Calculated properties

cobalt phosphosulphide [Pca2$_1$] by r2SCAN+rVV10 -> volume 13 Å³/atom